formula  case  method  remark  result
loss of SiI<sub>2</sub> from cyclo[C(CH<sub>2</sub>CH<sub>3</sub>)(SiI<sub>2</sub>)CHCHCHCH](a) to give EtCp(a) + SiI<sub>2</sub>(a) on CoSi<sub>2</sub> (Co/Si-terminated (110) surface)  -  optB88-vdW//rev-vdW-DF2  not checked against measurements; an adsorbate has partly split  Δ<sub>r</sub>E for separately adsorbed species -0.05 eV
reaction SiH3CH3* → CH3* + SiH3* on Si-terminated MnP-type RhSi(011) (axes b < a < c) precovered with 4.4 CH2CHCH2 per nm²  surface cell area 1.58 nm²  optB88-vdW//rev-vdW-DF2  not checked against measurements; the layer rearranges into a higher form than its reference, and a lower one may exist  Δ<sub>r</sub>E for separately adsorbed species -0.07 eV
Al(CH<sub>3</sub>)<sub>3</sub>(a) + NiCl<sub>2</sub>(a) → Al(CH<sub>3</sub>)<sub>3</sub>Cl(a) + NiCl(a) on a Ni(111) surface  -  r2SCAN+rVV10//rev-vdW-DF2  this method puts whole depositions too far uphill; a bond is so stretched that an adsorbate may be little more than its pieces  Δ<sub>r</sub>E for separately adsorbed species 0.12 eV
step CH<sub>3</sub>CH<sub>2</sub>OH* → CH<sub>2</sub>CH<sub>2</sub>OH* + H* on TMM-precovered Ru(0001) (2.9 TMM/nm²)  1.02 nm² cell, tmm: trimethylenemethane  optB88-vdW//rev-vdW-DF2  not checked against measurements  Δ<sub>r</sub>E for separately adsorbed species 0.68 eV
AlCl3F(ads) → AlCl2F(ads) + Cl(ads) on RuAl(110) with mixed Al/Ru termination  -  optB88-vdW//rev-vdW-DF2  this method puts whole depositions too far uphill  Δ<sub>r</sub>E for separately adsorbed species -0.28 eV
reaction Al(N(CH3)2)(iPr-amd)* → Al(iPr-amd)* + N(CH3)2* on Al-terminated Ni2Al3(10-11)  iPr-amd: N,N'-diisopropylacetamidinate  optB88-vdW//rev-vdW-DF2  this method puts whole depositions too far uphill  Δ<sub>r</sub>E for separately adsorbed species -0.01 eV
reaction Hf(N(CH3)2)Cp(NH)* + H* → HfCp(NH)* + HN(CH3)2* on Hf/N-terminated HfN(100)  -  optB88-vdW//rev-vdW-DF2  this method puts whole depositions too far uphill  Δ<sub>r</sub>E for separately adsorbed species 1.34 eV
the reaction N2H4* → 2 NH2* on Rh(211) precovered with 1.7 (MeCp) per nm²  1.78 nm² cell  RPBE//rev-vdW-DF2  not checked against measurements; the layer has a lower arrangement that the search missed  Δ<sub>r</sub>E for separately adsorbed species -2.23 eV
SiFCH3(ads) → SiCH3(ads) + F(ads) on tetragonal MoSi2(110) (Mo/Si termination)  -  rev-vdW-DF2  not checked against measurements  Δ<sub>r</sub>E for separately adsorbed species 0.07 eV
reaction AlH2(Cp)* → AlH2* + (Cp)* on Al/Cu-terminated θ-CuAl2(101)  -  optB88-vdW//rev-vdW-DF2  this method puts whole depositions too far uphill  Δ<sub>r</sub>E for separately adsorbed species 0.13 eV
the reaction Si3H8* → SiH3SiH2* + SiH3* on Si-terminated NiSi2(111) precovered with 8.7 Cl per nm²  1.15 nm² cell  rev-vdW-DF2  not checked against measurements; the surface itself rearranges; the layer rearranges into a higher form than its reference, and a lower one may exist; an adsorbed state may be short-lived  Δ<sub>r</sub>E for separately adsorbed species 1.37 eV
SiCl<sub>2</sub>F* → SiClF* + Cl* elementary reaction on Si-terminated ZrSi<sub>2</sub> ((021) facet, axes c < a < b)  -  optB88-vdW//rev-vdW-DF2  not checked against measurements  Δ<sub>r</sub>E for separately adsorbed species -0.56 eV
clean InAs(110)  reaction CBr4(g) → CBr3* + Br* (dissociative adsorption; CBr3 goes to the In atom and Br to the As atom) at two bonded surface atoms (bare In and bare As), 1.57 nm² cell  HSE06-D3(BJ)//r2SCAN+rVV10  not checked against measurements; other bonds change too  reaction energy relative to the separated reactants -1.03 eV
(001)-oriented SnF<sub>4</sub> surface  ligand transfer F* + BCl3 → Cl* + BFCl2, which hands Cl to a top Sn atom (originally bonded to 6 F; already with 1 Cl in place of as many F), 1.65 nm² surface cell  r2SCAN+rVV10  not checked against measurements; the product has a lower form  ΔE<sub>r</sub> from isolated reactants to desorbed products 1.07 eV; energy change on desorption of the gaseous product 0.72 eV
wurtzite-structure ZnO(0001), hydroxylated, with a bridging OH density of 5.6 nm⁻²  reaction O-H* + SiCl4 → O-SiCl3* + HCl (first ligand exchange), 1.08 nm² supercell  RPBE//r2SCAN+rVV10  not checked against measurements; other bonds change too; the polar slab has an unscreened field  ΔE from infinitely separated reactants to infinitely separated products -0.26 eV
reaction SiI<sub>3</sub>OC(CH<sub>3</sub>)(CHC(CH<sub>3</sub>)(O))* → acac* + SiI<sub>3</sub>* on Ni/Si-terminated NiSi(010) (axes b < a < c)  acac: acetylacetonate  r2SCAN+rVV10//rev-vdW-DF2  not checked against measurements; a lower, chelated state may have been missed; an adsorbate has partly split  Δ<sub>r</sub>E for separately adsorbed species -1.64 eV
Y<sub>2</sub>O<sub>3</sub> glass  reaction Y-O + NH3 → Y-NH2 + H-O of one molecule with one Y-O bond, one reaction site selected for a low transition state, bond length 2.12 Å, 5 O on the attacked Y, 4 Y on the leaving O, angles to that bond at O of 96°, 98° and 160°  rev-vdW-DF2 on r2SCAN+rVV10 geometries  the same calculation in r2SCAN+rVV10 missed its lab check on reaction energies; a learned potential made the glass; other bonds change too; the search is unsure in glasses with a metal; the attacked bond doesn't fully break  reaction energy relative to the gas-phase molecule and the pristine glass (negative = exothermic) -0.29 eV
CH<sub>3</sub>CH<sub>2</sub>OH* decomposition to CH<sub>3</sub>CHOH* + H* over Ir(111) in the presence of coadsorbed ethylcyclopentadienyl (EtCp) at 1.9 nm⁻²  surface cell area 1.61 nm²  RPBE//rev-vdW-DF2  not checked against measurements  Δ<sub>r</sub>E for separately adsorbed species -0.10 eV
the reaction CH3CH2OH* → CH3CHOH* + H* on Mo(110) precovered with 2.3 (EtCp) per nm²  1.75 nm² cell  optB88-vdW//rev-vdW-DF2  not checked against measurements  Δ<sub>r</sub>E for separately adsorbed species -0.54 eV
Al<sub>3</sub>O<sub>3</sub>N glass  reaction Al-O + HBr → Al-Br + H-O of one molecule with one Al-O bond, lowest located in a site search for this bond type  rev-vdW-DF2 on r2SCAN+rVV10 geometries  the same calculation in r2SCAN+rVV10 missed its lab check on reaction energies; a learned potential made the glass; the search is unsure in glasses with a metal  reaction energy relative to the gas-phase molecule and the pristine glass (negative = exothermic) 1.19 eV
reaction CHNH<sub>2</sub>* → NH<sub>2</sub>* + CH* on Al/Cu-terminated η2-CuAl(001) (axes b < c < a)  -  rev-vdW-DF2  not checked against measurements  Δ<sub>r</sub>E for separately adsorbed species -0.76 eV
amorphous SiO2 with 1.4 free OH per nm²  etch step (*O)3Si(OH) + HF(g) + NH3(g) → (*O)2SiF(OH) + *OH + NH3(g) (HF breaking the Si-O back bond, with NH3 as the proton's relay), at the Si that starts bonded to O at 1.62, O at 1.63, O at 1.65 and O at 1.66 Å, whose 1.66 Å bond breaks, 1.45 nm² cell  RPBE//r2SCAN+rVV10  not checked against measurements; one patch of a glass that a learned potential made; one site of one small amorphous model; other bonds change too; the surface is metastable, as it has a lower form  relative energy of the separated products (separated reactants = 0) -1.25 eV; E<sub>des</sub> of the gaseous product 0.39 eV
otherwise hydrogen-terminated 4H-SiC(11-20) surface  reaction F* + H* → HF(g) (recombinative desorption) at two bonded surface atoms (Si-F and C-H), 1.07 nm² supercell  rev-vdW-DF2//r2SCAN+rVV10  not checked against measurements  E(separated products) − E(initial state) 4.25 eV; reaction energy with the products still adsorbed 3.64 eV; energy required to desorb the gaseous product 0.60 eV
hydroxylated monoclinic HfO2(-111), with 2.3 terminal OH and 2.3 bridging OH per nm²  etch step *Hf + *OH + HF(g) + HF(g) → *Hf-F + HF(g) + H2O(g) (HF turning OH into H2O, with a second HF as the proton's relay), 1.31 nm² cell  r2SCAN+rVV10  not checked against measurements  ΔE<sub>r</sub> from isolated reactants to desorbed products -0.20 eV; most favorable ΔE<sub>r</sub> among the sites examined, with reactants and products both at infinite separation -0.56 eV; reaction energy to the adsorbed products, referenced to the separated reactants, excluding desorption -2.73 eV